{"formula": "Ge6SiC", "sg": "R3m", "case": "neutral silicon vacancy defect (Vac_Si), 32-atom simulation cell", "xc": "SOGGA11", "D(E) averaged from about 0.4 eV below to about 0.4 eV above E_F [states/eV per atom]": 0.158}
{"formula": "TaNb2Ge6", "sg": "C222", "xc": "r2SCAN", "length of lattice vector a [Å]": 4.974, "unit-cell parameter b [Å]": 8.618, "unit-cell parameter c [Å]": 6.768}
{"formula": "Y6Rh5Ga (001) surface", "sg": "Immm", "case": "7.2 Å slab", "xc": "r2SCAN+rVV10", "work function [eV]": 3.63}
{"formula": "Ta2Nb4As3P3", "sg": "Imm2", "case": "neutral tantalum vacancy defect (Vac_Ta) (next to 2 As and 4 P), 48-atom simulation cell", "xc": "PBEsol", "D(E) averaged from about 0.4 eV below to about 0.4 eV above E_F [states/eV per atom]": 0.394}
{"formula": "YRuCo2Ga4 (10-10) surface", "sg": "R-3m", "case": "4.7 Å slab", "xc": "PBEsol", "net magnetization [Bohr magnetons per atom]": 0.20}
{"formula": "Pt4Zn3Ga", "sg": "C2/m", "case": "aluminum at the gallium position (Al_Ga), site fraction 1/4", "xc": "HSE06", "remark": "doubtful: it includes the strain energy of another functional's geometry", "substitution energy E_sub [eV]": -0.88}
{"formula": "NbWV2S8", "sg": "P3m1", "case": "yttrium at the niobium position (Y_Nb), site fraction 1/4", "xc": "r2SCAN", "D(E) averaged from about 0.4 eV below to about 0.4 eV above E_F [states/eV per atom]": 0.274, "spin polarisation of the electronic states near the Fermi level [%]": -20.79, "M_tot per cell [Bohr magnetons]": 7.732, "highest spin moment of any atom [Bohr magnetons]": 1.000}
{"formula": "YSi3", "sg": "I4/mmm", "case": "Mo substituting for Y (site 2 of 2), 6.25% Mo", "xc": "HSE06", "D(E) averaged from about 0.4 eV below to about 0.4 eV above E_F [states/eV per atom]": 0.288}
{"formula": "Ni6Ge2Si", "sg": "P-62m", "case": "platinum at the nickel position (Pt_Ni) (13-fold site), site fraction 1/18", "xc": "HSEsol", "D(E) averaged from about 0.4 eV below to about 0.4 eV above E_F [states/eV per atom]": 0.209}
{"formula": "Rb2MnCl4", "sg": "I4/mmm", "case": "iodine at the chlorine position (I_Cl) (next to 1 Mn), site fraction 1/16", "xc": "PET-OMat-S (machine-learned potential)", "substitution energy E_sub [eV]": 1.12}
{"formula": "Sr2Pt4CuAl3", "sg": "P-4m2", "case": "neutral antisite aluminum on the platinum sublattice (Al_Pt) (site 2 of 3), 30-atom simulation cell, with respect to the elemental phases", "xc": "WC", "remark": "doubtful: it includes the strain energy of another functional's geometry", "ΔE_f [eV]": 1.54}
{"formula": "Y2Au2In", "sg": "P4/mbm", "case": "neutral yttrium vacancy defect (Vac_Y), 30-atom simulation cell", "xc": "GAM", "D(E) averaged from about 0.4 eV below to about 0.4 eV above E_F [states/eV per atom]": 0.670}